We ran HISS on platinum incorporated on the ruthenium sublattice (site 1 of 4) in trigonal Ru4Rh in P-3m1 (x_Pt = 4.17%) and found that its electronic density of states near the Fermi level (within about 0.4 eV) is 0.683 states/eV per atom.
We ran r2SCAN on silver incorporated on the ruthenium sublattice in tetragonal RuCoCu2 in P4/mmm (on 1 of 9 sublattice sites) and found that its electronic density of states near the Fermi level (within about 0.4 eV) is 0.740 states/eV per atom, its spin polarisation near the Fermi level is -16.44 % and its largest atomic spin magnetic moment is 2.030 μB.
When Y substituting for W in D019 WIr3 in P63/mmc (25% Y) is calculated with M06-SX, the electronic density of states near the Fermi level (within about 0.4 eV) is 0.264 states/eV per atom.
We ran optB88-vdW on rhombohedral Sc4RuZnGa2 in R-3m and found that its electronic density of states near the Fermi level (within about 0.4 eV) is 0.503 states/eV per atom.
When 1T-platinum diselenide is calculated with r²SCAN+D3(BJ), the electronic density of states near the Fermi level (within about 0.4 eV) is 0.222 states/eV per atom.
When a neutral nitrogen vacancy (site 1 of 3) in monoclinic In2Al2N3P in Pm (supercell size: 32 atoms) is calculated with vdW-DF, the electronic density of states near the Fermi level (within about 0.4 eV) is 0.133 states/eV per atom.
When tetragonal InSb2AlAs4 in I-4 is calculated with LAK, the electronic density of states near the Fermi level (within about 0.4 eV) is 0.380 states/eV per atom.
We ran PBEsol on tungsten incorporated on the hafnium sublattice in full-Heusler HfNi2Sn in Fm-3m (on 1 of 8 sublattice sites) and found that its electronic density of states near the Fermi level (within about 0.4 eV) is 0.487 states/eV per atom.
We ran LDA on Co substituting for Ti (7-fold site) in Ti5Te4 in I4/m (1 in 15) and found that its electronic density of states near the Fermi level (within about 0.4 eV) is 0.988 states/eV per atom.
We ran r2SCAN on a neutral Ir-on-Ta antisite (site 2 of 2) in Ta4Ir5Zn in P4/mmm (40-atom cell) and found that its electronic density of states near the Fermi level (within about 0.4 eV) is 0.645 states/eV per atom.
When triclinic Hf2Nb2Se3STe4 in P1 is calculated with HSE06+D3(BJ) (remark: doubtful: the average over energy may be far from the value at the Fermi level itself, and can even change the other way), the electronic density of states near the Fermi level (within about 0.4 eV) is 0.403 states/eV per atom.
When lithium incorporated on the chromium sublattice in cubic Laves phase TaCr2 (x_Li = 6.25%) is calculated with optPBE-vdW, the electronic density of states near the Fermi level (within about 0.4 eV) is 0.890 states/eV per atom.
When sodium incorporated on the aluminum sublattice in cubic Pt3Al in Pm-3m (on 1 of 8 sublattice sites) is calculated with r²SCAN-L, the electronic density of states near the Fermi level (within about 0.4 eV) is 0.663 states/eV per atom.
We ran optB86b-vdW on indium incorporated on the zinc sublattice (next to 4 Au, 4 Ir and 6 Zn) in tetragonal Ir2AuZn3 in P4/mmm (on 1 of 12 sublattice sites) and found that its electronic density of states near the Fermi level (within about 0.4 eV) is 0.313 states/eV per atom.
When germanium incorporated on the tin sublattice in monoclinic Pd6SnBi2 in Cm (on 1 of 4 sublattice sites) is calculated with PBEsol, the electronic density of states near the Fermi level (within about 0.4 eV) is 0.399 states/eV per atom.
When a neutral cobalt vacancy (next to 8 Fe) in tetragonal FeCo2 in P4/mmm (supercell size: 24 atoms) is calculated with r2SCAN, the electronic density of states near the Fermi level (within about 0.4 eV) is 0.669 states/eV per atom, the spin polarisation near the Fermi level is -60.19 %, the total magnetization of the cell is 51.28 μB and the largest atomic spin magnetic moment is 3.066 μB.
We ran HSEsol on hexagonal BaNi3 in P63/mmc and found that its electronic density of states near the Fermi level (within about 0.4 eV) is 0.524 states/eV per atom.
When Ge substituting for Ga (site 1 of 3) in Sr2Au3CuGa4 in C222 (1 in 12) is calculated with N12, the electronic density of states near the Fermi level (within about 0.4 eV) is 0.441 states/eV per atom.
When nickel incorporated on the niobium sublattice in 1T-niobium disulfide (on 1 of 9 sublattice sites) is calculated with r²SCAN+D3(BJ), the electronic density of states near the Fermi level (within about 0.4 eV) is 0.486 states/eV per atom.
We ran PBEsol on a neutral chromium vacancy in rhombohedral TiCrC in R3m (supercell size: 36 atoms) and found that its electronic density of states near the Fermi level (within about 0.4 eV) is 0.793 states/eV per atom.
We ran PBEsol on silicon incorporated on the gallium sublattice in orthorhombic Ba2Pt3Ga in Pmm2 (on 1 of 4 sublattice sites) and found that its electronic density of states near the Fermi level (within about 0.4 eV) is 0.504 states/eV per atom.
We ran HSE06 on nickel incorporated on the platinum sublattice (6-fold site) in hexagonal SrPt5 in P6/mmm (on 1 of 30 sublattice sites) and found that its electronic density of states near the Fermi level (within about 0.4 eV) is 0.519 states/eV per atom.
When a neutral tellurium vacancy (next to 2 Cr, 1 In and 1 V) in rhombohedral InCr3VTe8 in R3m (supercell size: 26 atoms) is calculated with optB88-vdW, the electronic density of states near the Fermi level (within about 0.4 eV) is 0.433 states/eV per atom, the spin polarisation near the Fermi level is 67.57 %, the total magnetization of the cell is 20.07 μB and the largest atomic spin magnetic moment is 3.201 μB.
When orthorhombic Au3Cu13 in Amm2 is calculated with TM, the electronic density of states near the Fermi level (within about 0.4 eV) is 0.297 states/eV per atom.